{"formula": "monoclinic MnPdRuO₆", "sg": "C2/c", "xc": "r2SCAN+U", "Mn 3d orbital occupancy per atom": 4.9, "occupied Mn 3d band centre relative to the VBM [eV]": -3.90, "Pd 4d orbital occupancy per atom": 7.8, "occupied Pd 4d band centre relative to the VBM [eV]": -4.38, "Ru 4d orbital occupancy per atom": 5.6, "occupied Ru 4d band centre relative to the VBM [eV]": -4.25}
{"formula": "cubic Ru₂CrGa", "sg": "Fm3̄m", "xc": "r2SCAN", "mean atoms-in-molecules (AIM) charge on Ru [e]": -0.66, "mean atoms-in-molecules (AIM) charge on Cr [e]": 0.92, "mean atoms-in-molecules (AIM) charge on Ga [e]": 0.41}